Simulation summary

trigonal Te [P3121], interstitial C by HSE06 (remark: an unsure finite-size correction; a lower state may be missing; spin-orbit coupling matters here, and is left out; a charge may not be stable; this method missed its lab check) → charge-state transition level (+2/+1) under the CBM 0.49 eV, donor ionization energy (+1/0) 0.39 eV, charge-state transition level (0/-1) under the CBM 0.29 eV
OH-terminated α-quartz SiO₂(0001) with 9.7 geminal OH groups per nm², ordered monolayer of the aminosilane C10H12F5NSi (O-H* + R-SiMe2(NMe2) → O-SiMe2R* + HNMe2, R = pentafluorophenyl) by rev-vdW-DF2 (remark: not checked against measurements; a small difference, which magnifies errors) → energy change per molecule added on taking the packing density from 1.95 to 2.44 per nm² (negative if energy is released) 0.4 eV
gallium zinc oxide (amorphous, 5 Ga per 1 Zn), O atom (bonded to 3 Ga; 3.20 Å from the defect) at an O vacancy (charge 0; the missing O was bonded to 1 Ga and 2 Zn; nearest metals Ga at 1.5 Å, Zn at 1.6 Å, Zn at 2.5 Å, Ga at 3.2 Å and Ga at 3.5 Å) by LAK on r2SCAN geometries (remark: such values missed their lab check; a learned potential made the glass) → ¹⁷O quadrupolar coupling constant C_Q 6.11 MHz
Y-O bond breaking by H₃PO₄(aq) in Y₂O₃ modeled as an YF₂(H₂O)-OY(OH)₂(H₂O) cluster, 3 further explicit waters, etchant at 1 mol/L, an alternative to the lowest path found, a path on which the metal first binds the new group by r2SCAN-D4/SMD//B3LYP-D4 (remark: this method missed its lab check; the metal has fewer neighbors than in many solids, so may react far more easily than its film; the metal may hold too few waters; ωB97M-V's barriers on metals are below measured ones; forms with a further bridge, which can be much lower, were left out) → overall free-energy barrier ΔG‡ (25 °C, largest climb from the reactants or any earlier minimum) 37.6 kJ mol⁻¹
decomposition of Al(CH₃)₃* to Al(CH₃)₂* + CH₃* on Br-covered Al/Sc-terminated Al₃Sc(111) at 7.7 Br/nm², 1.16 nm² cell by rev-vdW-DF2 (remark: this method missed its lab check on clean surfaces' barriers) → transition-state energy relative to the adsorbed reactant 1.68 eV, TS energy vs. gas-phase reactant 1.22 eV
monoclinic hafnium oxide, pair made of F at an interstitial site and a La atom occupying a Hf lattice site, in its lowest form at each charge by r2SCAN (remark: not checked against measurements) → ΔV_rel (q = -2, EF = EV) 19.2 Å3, defect relaxation volume in charge state -2 at EF = E_CBM 17.5 Å3, rate of change of the formation energy with equibiaxial tensile strain in (001), charge -2, Fermi level at the top of the valence band -251 meV/%, strain derivative of the defect formation energy under uniaxial tension along [100], charge state -2, Fermi level at the VBM -139 meV/%
clean Cu₂O(111), surface Cu atom (bonded to H and O; 1.0 Å below the adsorbate-free surface's top heavy atom; one of 2 alike) beside reacted SiH4 (split into SiH3 (on Cu and O) and H (on Cu)), coverage 0.81 per nm² by r2SCAN ΔSCF on r2SCAN+rVV10 geometries (remark: its lab check passed, but had no case like this; another termination may be more stable; the surface is metastable, as it has a lower form; includes a rearrangement of the slab; its calibration, in a metal, may not carry over; other products may be lower; less sure for a transition metal in a compound) → BE(Cu 2p3/2) relative to E_vac of the surface prior to adsorption (single-line experimental calibration) 937.78 eV
Ru(Me-amd)2(CO)2 adsorbed on Ru(0001) precovered with 4.4 C2H5 per nm², 1.59 nm² cell, Me-amd: N,N'-dimethylacetamidinate by rev-vdW-DF2 (remark: this method missed its lab check on clean surfaces; the layer rearranges into a higher form than its reference, and a lower one may exist; the search may have missed a lower arrangement of the layer; it binds differently on the clean surface) → ΔE_ads relative to the clean surface (positive = weaker adsorption) 2.79 eV
titanium nitride [Fm-3m, no. 225], (100) cleavage with Nb replacing Ti atoms at the fracture plane, 2.79 Nb per nm² or 1 per 4 primitive cells of the plane, neutral cell, cut between atomic planes 2.12 Å apart, with Ti and N outermost on both sides, with Nb on the relaxed surface after cleaving by r2SCAN → work function Φ (of the face with Nb) 2.77 eV
near-interface Si dangling bond with three O neighbours in SiO₂/Si(001) (model 3), 3.6 Å into the amorphous SiO2 from interface 2, total charge 0, reaction: Si• + HF → Si-F + H by r2SCAN+rVV10 (remark: one path at one site in one model; not checked against measurements) → reaction energy for infinitely separated reactants and products -1.10 eV
reaction Co(acac)3* → Co(acac)2* + acac* on Si-terminated CoSi2(111) precovered with 4.0 Si per nm², 1.49 nm² cell, acac: acetylacetonate by harmonic transition-state theory on optB88-vdW//rev-vdW-DF2 (remark: the same calculation in rev-vdW-DF2 missed its lab check on clean surfaces' barriers; DFT didn't follow the whole path) → lg(k_fwd/s⁻¹) at 200 °C 10.1, lg(k_fwd/s⁻¹) at 300 °C 10.5, lg(k_fwd/s⁻¹) at 400 °C 10.7, log10 of the reactive sticking coefficient at 300 °C 0.0
AlN [P63mc], cleavage through a sheet of interstitial Ni in the (10-10) plane, wurtzite structure, 1.62 Ni per nm² or 1 per 4 primitive cells of the plane, neutral cell, cut between atomic planes 1.79 Å apart, with Al and N outermost on both sides by r2SCAN+rVV10 on r2SCAN geometries (remark: not checked against measurements; may be of another magnetic state; may depend on the slab's thickness) → segregation energy per Ni atom from the bulk to the relaxed fracture surface (negative for an embrittler) -3.12 eV, relative change in relaxed work of separation with respect to the pure crystal -15.5 %, ideal work of separation to form two relaxed surfaces 4.43 J m-2
pristine monoclinic ZrO₂(-111), C atom (bonded to H, 2 C and Zr; one of 5 alike) of intact adsorbed ZrCp(NMe2)3, coverage 0.75 per nm² by r2SCAN+rVV10 → C-H bond distance 1.08 Å, d_C-C 1.41 Å, C-Zr bond distance 2.63 Å, Δz above the uppermost heavy atom of the adsorbate-free surface 4.1 Å
clean GaAs(110), reaction MeOH → OMe* + H* (dissociative adsorption), 1.35 nm² cell by transition-state theory on ωB97M-V//r2SCAN+rVV10 (remark: r2SCAN+rVV10 missed its lab check on barriers) → log10(rate/s⁻¹) per free site from the gas at 1 Torr, 200 °C -4.7, log10(rate/s⁻¹) per free site from the gas at 1 Torr, 300 °C -3.5, log10(rate/s⁻¹) per free site from the gas at 1 Torr, 400 °C -2.7, common logarithm of the rate constant in s⁻¹ for the adsorbed reactant to cross the barrier at 100 °C -8.1, common logarithm of the rate constant in s⁻¹ for the adsorbed reactant to cross the barrier at 200 °C -3.7, common logarithm of the rate constant in s⁻¹ for the adsorbed reactant to cross the barrier at 300 °C -0.8
c-silicon, pair made of H at an interstitial site and Pt at a substitutional site, in its lowest form at each charge by HSE06 (remark: the spin is unsure) → ΔV_rel (q = -1, EF = EV) 0.6 Å3, defect relaxation volume in charge state -1 at EF = E_CBM 3.4 Å3, biaxial strain coefficient of the defect formation energy ((001) plane, tensile positive), lowest value over all orientations, charge state -1, Fermi energy at the valence-band edge -48 meV/%, biaxial strain coefficient of the defect formation energy ((001) plane, tensile positive), highest value over all orientations, charge state -1, Fermi energy at the valence-band edge 78 meV/%, minimum ∂E_form/∂ε over orientations, uniaxial tension along [110] with lateral relaxation, charge state -1, Fermi level at Ev -58 meV/%, formation energy change per unit tensile strain under [110] uniaxial stress, highest value over orientations, q = -1, EF at the valence band maximum 100 meV/%
shorted metal-ferroelectric-metal structure of Pca2_1 Hf₀.₅Zr₀.₅O₂(001) with O-terminated RuO₂(100) as top and bottom electrodes, 8 cation planes thick, ordered alloy, rutile RuO2 strained to fit the film, abrupt single-domain model, polarization counted from cubic fluorite, with 1/2 O added and 1/2 H added for each outermost cation at its top interface, polarized away from the top interface, planes counted from the interface that the polarization points away from by r2SCAN+rVV10 (remark: not checked against measurements; the film became distorted at an interface) → local cation–anion polar displacement normal to the interface at cation plane 1 -0.01 Å, local cation–anion polar displacement normal to the interface at cation plane 2 0.14 Å, local cation–anion polar displacement normal to the interface at cation plane 3 0.18 Å, local cation–anion polar displacement normal to the interface at cation plane 4 0.19 Å, local cation–anion polar displacement normal to the interface at cation plane 5 0.19 Å, local cation–anion polar displacement normal to the interface at cation plane 6 0.18 Å